First-principles data

When MgZnF4 (No. 113) ((001) plane strained biaxially by +1%) is calculated with GGA-PBE, the energy relative to the unstrained structure is 0.827 meV atom⁻¹ and the mean in-plane normal stress in the tension-positive convention is 1.406 GPa.